## fluorinated m-HfO₂(1̄11) at a coverage of 18.3 F atoms nm⁻², C atom (bonded to 3 H and C; C-C 1.52 Å) of intact adsorbed AlEt3, coverage 0.76 per nm²
HSE06 ΔSCF on r²SCAN+rVV10 geometries results
remark: not checked against measurements; the surface is metastable, as it has a lower form; partly dissociated, with a bond stretched by over 18%; a bond of the surface opens
E_B(C 1s) − E_B(C 1s of C bonded to 3 H and C in gaseous AlEt3): 0.37 eV

## alpha-quartz SiO2 (P3221), Hf on Si's site next to a vacancy of O, charge +2, atom: O with 3 Si at 1.77 to 1.84 Å, 1.8 Å from the defect
HSE06 ΔSCF on r²SCAN geometries results
remark: such values missed their lab check; an unsure alignment
O 1s core-level shift relative to the perfect crystal: 3.45 eV